{"formula": "InGaZnO4 in a low-density amorphous state at 5.53 g/cm³", "case": "In atom (bonded to 6 O at 2.12 to 2.28 Å), defect-free quenched configuration #2", "xc": "HSE06 on r²SCAN geometries", "remark": "such values missed their lab check, which had only other elements; a learned potential made the glass", "quadrupole coupling C_Q of ¹¹⁵In [MHz]": -130}
{"formula": "loss of H⁺ from the neutral complex [Pt(OH)2(H2O)2] to give [Pt(OH)3(H2O)]⁻ in water", "xc": "DLPNO-CCSD(T)/CBS//B3LYP-D4 plus ωB97M-V/SMD solvation with no outer waters and a literature proton hydration energy", "remark": "the same calculation in ωB97M-V/SMD missed its lab check; the method's mean absolute error on like measurements is 4.4 log units", "pKa at 25 °C": 9.8}
{"formula": "vacuum-separated HfO2 (101) slab containing 8 cation planes and constructed from the non-centrosymmetric orthorhombic structure (space group Pca2_1)", "case": "polar c axis, +3% in-plane biaxial strain, 1 OH⁻ on the P+ face and 1 H⁺ on the P− face per 39 Å²", "xc": "r²SCAN+rVV10", "remark": "not checked against measurements", "mean bond length in cation layer 7 (counted from the polarization's positive face) [Å]": 2.143, "mean bond length in cation layer 8 (counted from the polarization's positive face) [Å]": 2.067}
{"formula": "clean Cu(111) surface", "case": "HfCl4 adsorbed on a full inhibitor layer of (dimethylamino)dimethyl(octyl)silane (bound by SiMe2(nOct)(NMe2) → SiC12H28N* + ½ H2; 1.3 per nm²), less one molecule per cell,, surface cell area 1.48 nm²", "xc": "rev-vdW-DF2//r²SCAN+rVV10", "remark": "not checked against measurements", "molecular adsorption energy (negative if bound) [eV]": -1.18}
{"formula": "amorphous In-Ga oxide (In:Ga = 3:1)", "xc": "r²SCAN", "remark": "a learned potential made the glass", "mean In-O bond length [Å]": 2.187, "mean Ga-O bond length [Å]": 1.908, "mean coordination number of In": 5.61, "mean coordination number of Ga": 4.49, "mean coordination number of O": 3.55}
{"formula": "gas-phase reaction Al(N(CH3)2)2I → AlH(N(CH3)2)I + CH3NCH2", "xc": "r²SCAN-D4//PBE0-D3(BJ)", "remark": "not checked against measurements", "reaction enthalpy at 298 K [kJ/mol]": 169.8}
{"formula": "amorphous In-Ga-Zn oxide (In:Ga:Zn = 1:1:2)", "case": "O atom (bonded to 1 In, 1 Ga and 1 Zn; 2.61 Å from the defect) at interstitial H (charge +1; as a hydroxyl; nearest metals Zn at 2.5 Å, Zn at 2.6 Å, In at 2.7 Å, In at 2.8 Å and Ga at 2.9 Å)", "xc": "r²SCAN", "remark": "not checked against measurements; a learned potential made the glass; includes a lasting rearrangement of the glass; without the cell's charged background, about 0.2 eV higher per unit of positive charge; with the core hole its sign may differ", "initial-state O 1s binding-energy shift (relative to its element's mean in the defect-free film) [eV]": -0.28, "initial-state O 1s binding-energy shift (relative to the same atom without the defect) [eV]": 0.09}
{"formula": "In-Ga-Zn oxide (amorphous, 2:1:2 metal atomic ratio)", "case": "O atom (bonded to 1 In, 1 Ga and 1 Zn; 3.01 Å from the defect) at an O vacancy holding one H (charge +1; as H on metal; the missing O was bonded to 2 In and 2 Zn; nearest metals Zn at 1.8 Å, Zn at 1.9 Å, In at 2.2 Å, In at 2.6 Å and Ga at 3.4 Å)", "xc": "LAK on r²SCAN geometries", "remark": "such values missed their lab check; a learned potential made the glass", "quadrupole coupling C_Q of ¹⁷O [MHz]": 4.36}
{"formula": "Hf_W in WSi2(112) (tetragonal, Si-terminated, site depth 1.2 Å)", "xc": "rev-vdW-DF2", "height of Hf above the clean surface's top atoms [Å]": -0.92, "displacement of Hf from the lattice site [Å]": 0.29, "distance from Hf to the nearest Si [Å]": 2.65, "Bader charge of Hf [e]": 1.21, "largest displacement of a host atom [Å]": 0.26}
{"formula": "H3O⁺-assisted hydrolysis of Zr(OH)3–OZr(OH)3 (a cluster mimicking ZrO2) at the Zr–O bond in water", "case": "reactants plus 3 explicit H2O, etchant conc. 1 M, hydrolysis route", "xc": "B3LYP-D4/C-PCM", "remark": "this method missed its lab check; the metal has fewer neighbors than in many solids, so may react far more easily than its film; the metal may hold too few waters; ωB97M-V's barriers on metals are below measured ones; forms with a further bridge, which can be much lower, were left out", "Gibbs energy rise at 25 °C (between the two points that set ωB97M-V's barrier) [kJ/mol]": 54.2}
{"formula": "SiH2Cl2 adsorbed on the α-cristobalite SiO2 (101) surface with 2.4 OSiMe3 nm⁻² and 2.4 OH nm⁻²", "case": "not dissociated, surface concentration 0.61E14 cm-2", "xc": "r²SCAN+rVV10", "remark": "not checked against measurements; distant slab atoms move, so it may depend on the cell's size; one of several forms of this termination", "adsorption energy (negative if bound) [eV]": -0.45}
{"formula": "extra In atom in low-density amorphous SiO2", "case": "Fermi energy at midgap", "xc": "r²SCAN+rVV10 on r²SCAN geometries", "remark": "not checked against measurements; the glass is a bond-switching model", "most stable charge state [e]": 1}
{"formula": "polar Pca2₁ Hf0.5Zr0.5O2 containing Ca on 3.12% of cation sites together with compensating O-site vacancies on 1.56% of O sites", "case": "uniform switching with polar-spacer interchange, (001) film, ε_biax = +3%, one quasirandom Zr16Hf15CaO63 cell", "xc": "LDA", "remark": "not checked against measurements", "switching barrier [meV per formula unit]": 11.7, "energy of the reversed state relative to the start, with the dopants left in place [meV per formula unit]": 8.2, "spontaneous polarization (half the charge switched along c) [μC/cm²]": 43.0}
{"formula": "loss of one H atom from adsorbed CH3NHCH to the Ru(10-11) surface, leaving CH3NHC* and H*", "xc": "harmonic transition-state theory on RPBE//rev-vdW-DF2", "log10 of the forward rate constant in s⁻¹ (200 °C)": 10.8, "log10 of the forward rate constant in s⁻¹ (300 °C)": 11.3, "log10 of the forward rate constant in s⁻¹ (400 °C)": 11.7, "log10 of the backward rate constant in s⁻¹ (300 °C, per site at unit coverages)": 4.6}
{"formula": "the gas-phase dissociative electron attachment e⁻ + PtMe2 → PtMe⁻ + CH3", "xc": "PBE0-D3(BJ)//ωB97X-D3(BJ)", "remark": "not checked against measurements", "thermochemical threshold energy at 0 K [eV]": 1.28}
{"formula": "monoclinic arsenic selenide", "case": "interstitial P (P_i)", "xc": "DD-RSH-CAM", "remark": "a lower state may be missing; this method missed its lab check", "transition level above valence band (+3/+1) [eV]": 0.59, "transition level below conduction band (+3/+1) [eV]": 1.60, "transition level above valence band (+1/-1) [eV]": 0.92, "transition level below conduction band (+1/-1) [eV]": 1.27, "transition level above valence band (-1/-3) [eV]": 1.86, "transition level below conduction band (-1/-3) [eV]": 0.33}
{"formula": "tantalum carbide (TaC)", "sg": "Fm-3m", "case": "interstitial N (N_i), most favorable position, N 1-fold coordinated by C", "xc": "r²SCAN", "shortest N-C distance [Å]": 1.34, "distance of N from the nearest ideal C site [Å]": 1.01}
{"formula": "silicon nitride (Si3N4)", "sg": "P63/m", "case": "β-Si3N4 type, strained along the (11-20) normal, no transverse cell relaxation", "xc": "r²SCAN", "true tensile stress (at 1.2% tensile strain) [GPa]": 5.22, "true tensile stress (at 3% tensile strain) [GPa]": 12.8, "true tensile stress (at 6% tensile strain) [GPa]": 24.7, "true tensile stress (at 9% tensile strain) [GPa]": 35.2, "true tensile stress (at 12% tensile strain) [GPa]": 44.3, "true tensile stress (at 15% tensile strain) [GPa]": 51.6}
{"formula": "Cl2 adsorbed on bare TiN(100)", "case": "coverage 0.86 per nm², reacted: split into 2 × Cl (on Ti), 1 Cl-Cl bond opened", "xc": "r²SCAN+rVV10", "shortest bond from adsorbate Cl to surface Ti [Å]": 2.31}
{"formula": "wurtzite gallium nitride", "case": "substitutional K on the Ga site (K_Ga), net magnetization 2 μB (q = 0), 1 μB (q = -1)", "xc": "DD-r²SCAN", "remark": "the spin is unsure; such values missed their lab check", "vertical emission energy if radiative (electron capture at charge 0) [eV]": 1.52, "vertical photoionization energy (electron release from charge -1) [eV]": 2.87, "vertical emission energy if radiative (hole capture at charge -1) [eV]": 0.82, "vertical photoionization energy (hole release from charge 0) [eV]": 2.17}
{"formula": "the gas-phase ligand exchange SiH2I2 + Al(CH3)3 → SiH2ICH3 + Al(CH3)2I", "xc": "transition-state theory with Eckart tunneling on ωB97M-V//ωB97X-D3(BJ)", "remark": "not checked against measurements", "log10 of the rate constant in cm³ molecule⁻¹ s⁻¹ (100 °C, high-pressure limit)": -25.8, "log10 of the rate constant in cm³ molecule⁻¹ s⁻¹ (200 °C, high-pressure limit)": -23.5, "log10 of the rate constant in cm³ molecule⁻¹ s⁻¹ (300 °C, high-pressure limit)": -22.0, "log10 of the rate constant in cm³ molecule⁻¹ s⁻¹ (400 °C, high-pressure limit)": -20.9}
{"formula": "Mn substituting for Al at the (211) twin boundary in θ-CuAl2", "case": "2.71 solute atoms per nm²", "xc": "r²SCAN", "remark": "may include another fault beside the boundary", "shortest Mn-Al distance [Å]": 2.62, "shortest Mn-Cu distance [Å]": 2.64, "Bader charge of the Mn solute [e]": 0.41, "expansion normal to the boundary, relative to the clean one [Å]": 0.00, "magnetic moment of the Mn solute [μB]": 3.70}
{"formula": "decomposition of surface-bound C2H4 to 2 surface-bound CH2 fragments on the Ir(211) facet", "xc": "optB88-vdW//rev-vdW-DF2", "remark": "not checked against measurements", "reaction energy (each species adsorbed separately) [eV]": -0.18}
{"formula": "amorphous GeS2", "case": "reaction Ge-S + H2O → Ge-OH + H-S of one molecule with one Ge-S bond, at one 2.15 Å bond picked for a low transition state, with the attacked Ge bonded to 3 S, and the leaving S to 2 Ge at an angle of 105° to the bond", "xc": "r²SCAN+rVV10", "remark": "this method missed its lab check on reaction energies; a learned potential made the glass; the attacked bond doesn't fully break", "free energy of reaction (each gas at 1 bar, 25 °C) [eV]": -0.36, "free energy of reaction (each gas at 1 bar, 400 °C) [eV]": 0.24, "free energy of reaction (each gas at 1 bar, 900 °C) [eV]": 0.98}